DFT results

Formula; Space group; Theory; Remark; ΔE_mix vs. C2/m FrRbSe4 and C2/m FrRbS4 [meV atom⁻¹]
RbFrSe3S; #8; DFT-PBEsol; doubtful: the cell and its end members may not have kept one structure; 10.71